Simulation summary

With rVV10, we obtain for a neutral Zr_i center in HfS6TaZr (space group P312) (27 atoms per supercell) a N(E) within ~0.4 eV of E_F of 0.438 states/eV per atom.
With rev-vdW-DF2, we obtain for a neutral Ag_Pd center in AgLa3Pd2 (space group R-3c) (24 atoms per supercell) a N(E) within ~0.4 eV of E_F of 0.934 states/eV per atom.
Calculations on a neutral v_Pt center (next to 6 Al, 2 Pt, 2 Ta and 2 Ti) in Al4Pt2TaTi (space group Pmm2) (32 atoms per supercell) with r2SCAN+D3(BJ)-ATM yield a N(E) within ~0.4 eV of E_F of 0.608 states/eV per atom.
With AM05, we obtain for Au substituting for Ni in NiAgCu2 (space group P4/mmm) (1 in 8) a N(E) within ~0.4 eV of E_F of 0.635 states/eV per atom.
With GGA-PBEsol, we obtain for a neutral v_Si center in Co2Sc2Si (space group C2/m) (35 atoms per supercell) a N(E) within ~0.4 eV of E_F of 0.951 states/eV per atom.
With LDA, we obtain for full-Heusler AlMn2Ti a N(E) within ~0.4 eV of E_F of 0.843 states/eV per atom, a DOS spin polarization near E_F of -63.21 %, a largest atomic spin magnetic moment of 1.603 μB, a MAE (positive for easy axis) of 0.000 meV/atom, a MCA energy density (+ easy axis, − easy plane) of 0.000 MJ/m³ and an orbital magnetic moment of the most magnetic element of 0.044 μB.
With HSE12, we obtain for a neutral C interstitial in Sc2TeSe (space group P-6m2) (48-atom cell) a N(E) within ~0.4 eV of E_F of 0.393 states/eV per atom.
With HSE, we obtain for a Co_Ni center (next to 2 Ir and 10 Ni) in IrNi7 (space group Fm-3m) (on 1 of 28 sublattice sites) a N(E) within ~0.4 eV of E_F of 0.317 states/eV per atom, a DOS spin polarization near E_F of -37.55 %, a total spin moment m_s of the cell of 30.06 μB and a largest atomic spin magnetic moment of 2.352 μB.